First-principles data

C5H5BO4 [P21/c] (-2.4% biaxial strain in the (001) plane) was studied in HSE06+D3(BJ), where its computed bandgap energy equals 3.54 eV. Within r²SCAN, CdMg2Se3 [C2/m] is found to have a formation energy per atom of -1.17 eV atom⁻¹. Au2Se [Pn-3m] was studied in PET-OMAD-S (machine-learned potential), where its longitudinal sound velocity vl (polycrystalline) equals 2.904 km/s, its polycrystalline shear wave velocity equals 0.876 km/s and its ΘD (elastic) equals 98.22 K. Cu2Pd3Sr [P6/mmm] was studied in DFT-LDA, where its D(E) averaged from about 0.2 eV below to about 0.2 eV above EF equals 0.475 states/eV per atom. Hf2RePt [P4/mmm] was studied in PET-OMAD-S (machine-learned potential), where its lowest zone-center optical phonon frequency (negative if imaginary) equals 94.92 cm^-1. TaV5 [P-62m] was studied in HSE, where its D(E) averaged from about 0.2 eV below to about 0.2 eV above EF equals 1.174 states/eV per atom. Within r²SCAN, Sn2Cd2S3Se [R-3m] (on the lattice of Pb2Sn2S3Se) is found to have an average nearest-neighbor distance ⟨dNN⟩ of 2.949 angstrom and a mean distance between the cadmium site and the 6 closest atoms of 2.895 angstrom. Within PET-MAD-S 1.6 (machine-learned potential), In2Ga3AlAs6 [C222] (+1.5% biaxial strain in the (001) plane) is found to have a strain energy per atom of 3.057 meV per atom and a ⟨σ∥⟩ (tension positive) of 1.312 GPa. In3GaAs2Sb2 [Fmm2] (+1.5% biaxial strain in the (001) plane, other dimensions held) was studied in GGA-PBEsol, where its strain energy per atom equals 3.892 meV per atom and its ⟨σ∥⟩ (tension positive) equals 1.615 GPa. BaTi2AlO6 [Cm] was studied in optB88-vdW, where its total magnetic moment per atom equals 0.10 μB per atom. Al15La3Ge5O37 [Cc] was studied in GGA-PBEsol (remark: doubtful: the cell isn't fully relaxed), where its bulk modulus equals 126 GPa. Ni2GaS4 [Fd-3m] was studied in HSE, where its mean atomic volume equals 16.4 Å3/atom.